Computed values

With PET-MAD-S 1.6 (machine-learned potential), we obtain for ScAl4AgSe8 in R3m a S-wave velocity of the polycrystalline material of 2.195 km s⁻¹ and an elastic Debye temperature θD of 260.1 K.
Calculations on IrNiIn4 in P4/mmm with PBEsol yield a calculated energy gap of 0.00 eV.
With r²SCAN+D3(BJ), we obtain for AlB2N3 in Cmc21 (at 12 GPa) a volume of 6.9 A^3/atom.
Calculations on Sc₂SeTe₂ in R3̄m, No. 166 with optPBE-vdW yield a G_VRH of 17.98 GPa, a Young's modulus (Voigt–Reuss–Hill average) of 44.15 GPa, an elastic stiffness coefficient c11 of 77.43 GPa, an elastic stiffness coefficient c12 of 18.06 GPa and an elastic stiffness coefficient c13 of 9.50 GPa.